Calculated properties

[DFT (PBEsol)] monoclinic Cd2Sn2S3Se [Cm], in the Sn2Pb2S3Se lattice: calculated smallest direct gap = 0.804 eV
[BEEF-vdW] tetragonal Y2CuZnAs2O2 [P-4m2]: calculated band gap = 0.00 eV
[DFT (PBEsol)] Sb3GaS3Se3 [R3]: formation energy = -0.24 eV per atom
[r2SCAN meta-GGA] delta-Pd2Al3, pressure: 3 GPa: lattice constant a = 4.181 Å, lattice constant c = 5.144 Å, density = 6.264 g/cm³, mean distance to the nearest neighbour = 2.517 Å, shortest distance from Al to its first shell of neighbours = 2.510 Å, longest distance from Al to its first shell of neighbours = 3.026 Å [measured: Pd2Al3 (D5_13, P-3m1) at ambient pressure: a = 4.219, c = 5.161 Å; Pd2Al3 (P-3m1) at ambient pressure: density = 6.132 g/cm³ (X-ray)]
[HSE06 hybrid DFT] PtSO4 [I-4]: calculated smallest direct gap = 3.755 eV
[r2SCAN+D3(BJ)] tetragonal Ac2SeSBr2 [P-4m2]: mean electronic relative permittivity = 4.560, long-wavelength refractive index (mean over directions) = 2.135, birefringence (extraordinary less ordinary index) = -0.103
[G0W0+BSE] rock-salt magnesium telluride, pressure: 2 GPa: refractive index at 589 nm with excitons = 3.100
[HSE06 hybrid DFT] monoclinic K4H2ClBr [P2/m], pressure: 6 GPa: calculated smallest direct gap = 5.419 eV
[r2SCAN meta-GGA] orthorhombic RuNiGaSi [Pmmm]: formation energy = -0.37 eV per atom
[r2SCAN+rVV10] Sn2HgO2Cl2 [C2/m]: mean electron effective mass = 0.55 electron masses
[r2SCAN meta-GGA] Rh3CoGa2 [P2/m]: mean distance from the Co site to its 12 nearest neighbours = 2.711 Å
[DFT-LDA] MgNa2SiSe4 [I-42m], on the lattice of MgAg2SiSe4: calculated smallest direct gap = 1.949 eV
[DFT (PBEsol)] ScAlN2 [P3m1], -2.25% uniaxial strain along [11-20]: lowest optical phonon at the zone centre (negative if imaginary) = 195.2 cm⁻¹, mean lattice thermal conductivity at 300 K = 71.56 W/(m K), lattice thermal conductivity across the c axis at 300 K = 79.04 W/(m K), lattice thermal conductivity along the c axis at 300 K = 56.61 W/(m K), mean lattice thermal conductivity at 300 K with a single isotope of each element = 71.60 W/(m K)
[r2SCAN meta-GGA] rhombohedral SnGe2C [R3m], +1% (0001) biaxial strain: volume = 19.7 Å³ per atom
[mBEEF] tetragonal InAl3P2Sb2 [P-4m2]: formation energy = -0.37 eV per atom
[PET-OMAD-S+D3(BJ) (machine-learned potential)] orthorhombic Mg3ZnO4 [Pmmm]: volume = 9.2 Å³ per atom
[PET-OMat-S (machine-learned potential)] tetragonal CaRu2Sb2 [I4/mmm] (remark: without LO-TO splitting): highest zone-center phonon frequency = 243 cm⁻¹
[BLYP] tetragonal aluminum phosphide [P42/mnm]: lowest optical phonon at the zone centre (negative if imaginary) = 64.48 cm⁻¹
[r2SCAN+rVV10] OsOI2 [Immm]: density of states within about 0.2 eV of the Fermi level = 0.369 states/eV per atom, mean Fermi velocity = 5.860 10⁵ m/s
[DFT (PBEsol)] trigonal aluminum antimonate [P3121]: lowest optical phonon at the zone centre (negative if imaginary) = 28.94 cm⁻¹, mean electronic relative permittivity = 3.036, long-wavelength refractive index (mean over directions) = 1.742, birefringence (extraordinary less ordinary index) = 0.022
[r2SCAN meta-GGA] trigonal Mg3HgO4 [P3m1]: density = 5.360 g/cm³, mean distance to the nearest neighbour = 1.994 Å, lattice constant a = 3.294 Å, lattice constant c = 11.12 Å, mean distance from the Hg site to its 4 nearest neighbours = 2.248 Å
[DFT (PBEsol)] tetragonal MgHgGe2P4 [I-4]: calculated band gap = 0.95 eV
[DFT (PBEsol)] Ca2Zn3S5 [R3m]: volume = 23.0 Å³ per atom
[HSE06 hybrid DFT] hexagonal SrPdAg4 [P-6m2]: volume = 21.4 Å³ per atom
[DFT (PBEsol)] tetragonal NbWCN [I41md]: volume = 10.5 Å³ per atom
[HSE06 hybrid DFT] monoclinic YScC [P2/m], +0.8% [010] uniaxial strain: calculated band gap = 0.00 eV
[DFT-LDA] IrCuAl4 [C2/m] (remark: doubtful: it includes the strain energy of another functional's geometry): formation energy = -0.39 eV per atom
[SevenNet-l3i5 (machine-learned potential)] NdGeBi [Cmcm] (remark: without LO-TO splitting): highest zone-center phonon frequency = 138 cm⁻¹
[DFT (PBEsol)] monoclinic Lu3InC2F4 [Cm]: calculated smallest direct gap = 1.365 eV
[MACE-MPA-0 (machine-learned potential)] rhombohedral YGaCO [R-3m] (remark: without LO-TO splitting): highest zone-center phonon frequency = 560 cm⁻¹
[MACE-MPA-0+D3(BJ) (machine-learned potential)] rhombohedral RbK4AuBi2 [R-3m]: volume = 37.5 Å³ per atom
[HSE06 hybrid DFT] trigonal In6N5As [P31m]: calculated band gap = 0.38 eV